| Crystal | Space group | System | Method | Remark | Result |
|---|---|---|---|---|---|
| baddeleyite-type hafnium oxide | - | nitrogen atom occupying an oxygen lattice site paired with a nitrogen atom occupying an oxygen lattice site, charge +2, spin 1, on the O site with 3 Hf at a mean 2.08 Å and the O site with 3 Hf at a mean 2.08 Å, about C1 symmetry, nucleus: O with 4 Hf at 2.12 to 2.33 Å, 2.85 Å from the atom with the most spin | r2SCAN on HSE06 geometries | in a test radical the isotropic part was over 25% off the all-electron value | isotropic ¹⁷O hyperfine coupling a -2.38 MHz; axial ¹⁷O hyperfine coupling b (A∥ = a + 2b) -1.22 MHz |
| monoclinic gallium oxide | - | carbon atom occupying an oxygen lattice site paired with interstitial hydrogen, charge 0, spin 1/2, on the O site with 3 Ga at a mean 1.91 Å, about Cs symmetry, nucleus: O with 3 Ga at 1.84 to 1.94 Å, 3.0 Å from the atom with the most spin, mean of 2 alike | DD-PBE0 on HSE06 geometries | this charge is never the stable one | isotropic ¹⁷O hyperfine coupling a -7.13 MHz; axial ¹⁷O hyperfine coupling b (A∥ = a + 2b) -2.68 MHz; quadrupole coupling eQVzz/h of ¹⁷O 6.71 MHz; net spin on the atom (in its Voronoi cell) 0.014 electrons |
| MgO | Fm-3m | P on O's site, charge +1, spin 1, about D3d symmetry, nucleus: O with 6 Mg at 2.10 to 2.16 Å, 2.96 Å from the atom with the most spin, mean of 6 alike | DD-PBE0 on HSE06 geometries | - | isotropic ¹⁷O hyperfine coupling a -13.5 MHz; axial ¹⁷O hyperfine coupling b (A∥ = a + 2b) -6.16 MHz; quadrupole coupling eQVzz/h of ¹⁷O 0.92 MHz; net spin on the atom (in its Voronoi cell) 0.073 electrons |
| argutite (germanium dioxide) | - | nitrogen atom occupying an oxygen lattice site, charge 0, spin 1/2, about C2v symmetry, nucleus: O with 3 Ge at 1.86 to 1.91 Å, 2.89 Å from the atom with the most spin, mean of 2 alike | r2SCAN on HSE06 geometries | in a test radical the isotropic part was over 25% off the all-electron value | isotropic ¹⁷O hyperfine coupling a 2.92 MHz; axial ¹⁷O hyperfine coupling b (A∥ = a + 2b) 0.28 MHz |
| alpha-quartz SiO2 | P3221 | vacancy of Si, charge -1, spin 1/2, about C1 symmetry, nucleus: O with 2 Si at 1.61 Å, 2.5 Å from the atom with the most spin | HSE06 | this charge is never the stable one | isotropic ¹⁷O hyperfine coupling a -19.1 MHz; axial ¹⁷O hyperfine coupling b (A∥ = a + 2b) -7.79 MHz; quadrupole coupling eQVzz/h of ¹⁷O -5.51 MHz; field-gradient asymmetry η 0.04; net spin on the atom (in its Voronoi cell) 0.041 electrons; net s spin on the atom (in its PAW sphere) 0.003 electrons |
| HfZrO4 | Pc | F on O's site next to interstitial H, polar orthorhombic phase, Hf and Zr in alternate (001) planes, charge -1, spin 1/2, on the O site with 1 Hf and 2 Zr at a mean 2.11 Å, about C1 symmetry, nucleus: O with 2 Hf at 2.11 to 2.22 Å and 2 Zr at 2.15 to 2.27 Å, 2.15 Å from the atom with the most spin | HSE06 | this charge is never the stable one | isotropic ¹⁷O hyperfine coupling a -1.04 MHz; axial ¹⁷O hyperfine coupling b (A∥ = a + 2b) -3.26 MHz; quadrupole coupling eQVzz/h of ¹⁷O -1.32 MHz; field-gradient asymmetry η 0.30; net spin on the atom (in its Voronoi cell) 0.044 electrons; net p spin on the atom (in its PAW sphere) 0.009 electrons |
| zinc oxide | - | copper atom occupying a zinc lattice site paired with a nitrogen atom occupying an oxygen lattice site, charge +2, spin 1, about Cs symmetry, nucleus: O with 1 N at 1.36 Å and 2 Zn at 2.11 Å, 1.36 Å from the atom with the most spin | HSE06 | - | isotropic ¹⁷O hyperfine coupling a -12.9 MHz; axial ¹⁷O hyperfine coupling b (A∥ = a + 2b) -13.8 MHz; quadrupole coupling eQVzz/h of ¹⁷O -10.9 MHz; field-gradient asymmetry η 0.54; net spin on the atom (in its Voronoi cell) 0.221 electrons; net s spin on the atom (in its PAW sphere) 0.004 electrons |
| α-alumina | R-3c | phosphorus atom occupying an aluminum lattice site, charge +1, spin 1/2, about C3 symmetry, nucleus: O with 4 Al at 1.85 to 2.00 Å, 4.15 Å from the atom with the most spin, mean of 3 alike | r2SCAN on HSE06 geometries | this charge is never the stable one; in a test radical the isotropic part was over 25% off the all-electron value | isotropic ¹⁷O hyperfine coupling a -4.31 MHz; axial ¹⁷O hyperfine coupling b (A∥ = a + 2b) -0.60 MHz |